Calculated properties

Compound  Space group  System  Method  Remark  Solution energy (without zero-point energy) [eV]  Solution energy (with zero-point energy) [eV]
OsAl  Pm-3m  H at a vacancy trap on the Al sublattice, H next to 1 Os and 3 Al, one Os atom moved from its own site to a site of Al, including the vacancy's formation, H taken from H2 gas, removed Al referred to the pure element  r2SCAN  not checked against measurements  2.91  2.98